Computed values

h-BN (P6_3/mmc, no. 194); LDA; calculated E_gap 3.4 eV; vs experiment: band gap = 5.97 eV (hexagonal, single crystal)
MoW3Se8 (P-6m2, no. 187), P = 4 GPa; PBE+D3(BJ); hole effective mass m_h* harmonically averaged over directions 0.760 mₑ